Compound; Space group; System; Theory; Remark; Surface formation energy [J/m2]
w-AlN(101̄0); -; 10.8 Å film; PET-OMat-S (machine-learned potential); -; 2.16
rhombohedral HfTaC₂(112̄0); R3̄m; 6.4 Å film; SevenNet-0 (machine-learned potential); -; 2.93
WMo2; Fmmm; (010) surface, 11.1 Å film; DFT (PBEsol); -; 3.24
orthorhombic ordered Mg₀.₅Zn₀.₅O(010); Cmmm; 11.7 Å film; DFT (PBE); doubtful: it includes the strain energy of another functional's geometry; 3.20
cubic BeNi(110); Pm3̄m; 9.1 Å film; vdW-DF-cx; doubtful: it includes the strain energy of another functional's geometry; 3.00
monoclinic FeCo₄(100); C2/m; 10.7 Å film; MEAM (force field); -; 2.15
tetragonal SrPdCdGa₂(110); P4/nmm; 8.8 Å film; DFT (PBEsol); -; 0.98
trigonal ordered GaP₀.₅As₀.₅(112̄0); P3m1; 7.8 Å film; DFT (PBEsol); -; 0.66